Computed values

Sr3Al3Si2VO14 [P321]
functional: DFT-r2SCAN
elastic stiffness c33: 218.2 GPa
elastic stiffness c44: 68.07 GPa
VRH Poisson's ratio: 0.280
polycrystalline longitudinal elastic wave velocity vl: 6.950 km s⁻¹
aggregate shear-wave velocity VS: 3.842 km s⁻¹
ΘD (elastic): 551.1 K

Ca3Al3Ge2NbO14 [P321]
functional: DFT-PBEsol
elastic stiffness c33: 234.9 GPa
elastic stiffness c44: 42.96 GPa
VRH Poisson's ratio: 0.340
polycrystalline longitudinal elastic wave velocity vl: 6.317 km s⁻¹
aggregate shear-wave velocity VS: 3.112 km s⁻¹
ΘD (elastic): 453.0 K

Mo3AlC2 MAX phase, on the lattice of Mo3GaC2
functional: DFT-HSE06
elastic stiffness c33: 395.1 GPa
elastic stiffness c44: 124.3 GPa
VRH Poisson's ratio: 0.292
polycrystalline longitudinal elastic wave velocity vl: 7.244 km s⁻¹
aggregate shear-wave velocity VS: 3.925 km s⁻¹
ΘD (elastic): 566.7 K

trigonal Ta3TiC2Si2 [P3m1]
functional: DFT-r2SCAN
elastic stiffness c33: 354.9 GPa
elastic stiffness c44: 190.7 GPa
VRH Poisson's ratio: 0.302
polycrystalline longitudinal elastic wave velocity vl: 5.797 km s⁻¹
aggregate shear-wave velocity VS: 3.089 km s⁻¹
ΘD (elastic): 431.6 K